First-principles data

1. perovskite CaTiO3 with 2 Bi for Ca and 1 Ca vacancy in 8 formula units, lowest arrangement found, stress-free, space group Pm: r2SCAN+rVV10 (remark: not checked against measurements) ⟨Bi–X⟩ bond length 2.467 Å, smallest nearest-neighbor distance around Bi 2.336 Å, ECoN(Bi) 8, greatest distance of any Bi atom from its ideal site 0.33 Å, ⟨Ca–X⟩ bond length 2.471 Å, smallest nearest-neighbor distance around Ca 2.303 Å